Calculated properties

When cubic perovskite KUO<sub>3</sub> is calculated with r2SCAN+U, the maximum phonon wavenumber is 818 cm⁻¹, the highest long-wavelength LO phonon frequency ω<sub>LO</sub> is 715 cm⁻¹, the mean phonon frequency is 245 cm⁻¹, the Debye characteristic temperature from the first moment of the phonon spectrum is 470 K, the maximum phonon gap is 271 cm⁻¹ and the zero-point vibrational energy is 45.5 meV atom⁻¹. We ran r2SCAN+U on trigonal Ba<sub>3</sub>Ta<sub>2</sub>VO<sub>9</sub> [P-3m1, trigonal] and found that its maximum phonon wavenumber is 796 cm⁻¹, its highest long-wavelength LO phonon frequency ω<sub>LO</sub> is 796 cm⁻¹, its mean phonon frequency is 310 cm⁻¹, its Debye characteristic temperature from the first moment of the phonon spectrum is 595 K, its maximum phonon gap is 51 cm⁻¹ and its zero-point vibrational energy is 57.7 meV atom⁻¹. When P₂PrRu₂ [I4/mmm, No. 139] is calculated with DFT-r2SCAN, the maximum phonon wavenumber is 402 cm⁻¹, the mean phonon frequency is 220 cm⁻¹, the Debye characteristic temperature from the first moment of the phonon spectrum is 422 K, the maximum phonon gap is 68 cm⁻¹, the zero-point vibrational energy is 40.9 meV atom⁻¹ and the constant-volume specific heat (Cv, 298 K) is 0.275 J g⁻¹ K⁻¹. When P3N3Cl3F3 [Cmc21] is calculated with r2SCAN+rVV10, the maximum phonon wavenumber is 1298 cm⁻¹, the highest long-wavelength LO phonon frequency ω<sub>LO</sub> is 1298 cm⁻¹, the mean phonon frequency is 448 cm⁻¹, the Debye characteristic temperature from the first moment of the phonon spectrum is 859 K, the maximum phonon gap is 213 cm⁻¹ and the zero-point vibrational energy is 83.3 meV atom⁻¹. When Ba2Cu3O5 [Immm] is calculated with DFT-r2SCAN (remark: may be too low, without LO-TO splitting), the maximum phonon wavenumber is 520 cm⁻¹. We ran DFT-r2SCAN on EuIr2P2 [P3221] and found that its maximum phonon wavenumber is 522 cm⁻¹, its mean phonon frequency is 215 cm⁻¹, its Debye characteristic temperature from the first moment of the phonon spectrum is 413 K, its maximum phonon gap is 98 cm⁻¹, its zero-point vibrational energy is 40.1 meV atom⁻¹ and its constant-volume specific heat (Cv, 298 K) is 0.186 J g⁻¹ K⁻¹. We ran r2SCAN+U on KFe3(SeO4)2(OH)6 [R-3m] and found that its maximum phonon wavenumber is 3602 cm⁻¹, its highest long-wavelength LO phonon frequency ω<sub>LO</sub> is 3600 cm⁻¹, its mean phonon frequency is 678 cm⁻¹, its Debye characteristic temperature from the first moment of the phonon spectrum is 1301 K, its maximum phonon gap is 2476 cm⁻¹ and its zero-point vibrational energy is 126.2 meV atom⁻¹. We ran r2SCAN+rVV10 on RbAgTe [P63/mmc] and found that its maximum phonon wavenumber is 156 cm⁻¹, its highest long-wavelength LO phonon frequency ω<sub>LO</sub> is 154 cm⁻¹, its mean phonon frequency is 83 cm⁻¹, its Debye characteristic temperature from the first moment of the phonon spectrum is 160 K, its maximum phonon gap is 14 cm⁻¹ and its zero-point vibrational energy is 15.5 meV atom⁻¹. When tetragonal CuCoFeF<sub>6</sub> [P4<sub>2</sub>nm, tetragonal] is calculated with r2SCAN+U, the maximum phonon wavenumber is 524 cm⁻¹, the highest long-wavelength LO phonon frequency ω<sub>LO</sub> is 510 cm⁻¹, the mean phonon frequency is 255 cm⁻¹, the Debye characteristic temperature from the first moment of the phonon spectrum is 490 K, the maximum phonon gap is 0 cm⁻¹ and the zero-point vibrational energy is 47.5 meV atom⁻¹. We ran DFT-r2SCAN on Ca2OsO6 [P42/mnm] and found that its maximum phonon wavenumber is 847 cm⁻¹, its mean phonon frequency is 362 cm⁻¹, its Debye characteristic temperature from the first moment of the phonon spectrum is 694 K, its maximum phonon gap is 69 cm⁻¹, its zero-point vibrational energy is 67.2 meV atom⁻¹ and its constant-volume specific heat (Cv, 298 K) is 0.465 J g⁻¹ K⁻¹. We ran DFT-r2SCAN on cubic Ti<sub>7</sub>VN<sub>8</sub> [Fm-3m, cubic] and found that its maximum phonon wavenumber is 607 cm⁻¹, its mean phonon frequency is 393 cm⁻¹, its Debye characteristic temperature from the first moment of the phonon spectrum is 754 K, its maximum phonon gap is 180 cm⁻¹, its zero-point vibrational energy is 73.1 meV atom⁻¹ and its constant-volume specific heat (Cv, 298 K) is 0.588 J g⁻¹ K⁻¹. We ran r2SCAN+rVV10 on monoclinic ethylenediammonium tetrachlorocadmate [P2<sub>1</sub>/c, monoclinic] and found that its maximum phonon wavenumber is 3233 cm⁻¹, its highest long-wavelength LO phonon frequency ω<sub>LO</sub> is 3233 cm⁻¹, its mean phonon frequency is 1112 cm⁻¹, its Debye characteristic temperature from the first moment of the phonon spectrum is 2133 K, its maximum phonon gap is 1386 cm⁻¹ and its zero-point vibrational energy is 206.8 meV atom⁻¹. We ran DFT-r2SCAN on Ca2TaN3 [Cmc21] and found that its maximum phonon wavenumber is 858 cm⁻¹, its mean phonon frequency is 356 cm⁻¹, its Debye characteristic temperature from the first moment of the phonon spectrum is 683 K, its maximum phonon gap is 50 cm⁻¹, its zero-point vibrational energy is 66.3 meV atom⁻¹ and its constant-volume specific heat (Cv, 298 K) is 0.379 J g⁻¹ K⁻¹. When orthorhombic AgHgSI [Pmma, orthorhombic] is calculated with r2SCAN+rVV10, the maximum phonon wavenumber is 344 cm⁻¹, the highest long-wavelength LO phonon frequency ω<sub>LO</sub> is 344 cm⁻¹, the mean phonon frequency is 117 cm⁻¹, the Debye characteristic temperature from the first moment of the phonon spectrum is 224 K, the maximum phonon gap is 97 cm⁻¹ and the zero-point vibrational energy is 21.7 meV atom⁻¹. We ran r2SCAN+rVV10 on tetragonal TlInSe2 [I4/mcm] and found that its maximum phonon wavenumber is 235 cm⁻¹, its mean phonon frequency is 104 cm⁻¹, its Debye characteristic temperature from the first moment of the phonon spectrum is 200 K, its maximum phonon gap is 29 cm⁻¹, its zero-point vibrational energy is 19.4 meV atom⁻¹ and its constant-volume specific heat (Cv, 298 K) is 0.203 J g⁻¹ K⁻¹. We ran DFT-r2SCAN on ScInIrO6 [P-31c] and found that its maximum phonon wavenumber is 724 cm⁻¹, its mean phonon frequency is 369 cm⁻¹, its Debye characteristic temperature from the first moment of the phonon spectrum is 707 K, its maximum phonon gap is 37 cm⁻¹, its zero-point vibrational energy is 68.6 meV atom⁻¹ and its constant-volume specific heat (Cv, 298 K) is 0.377 J g⁻¹ K⁻¹.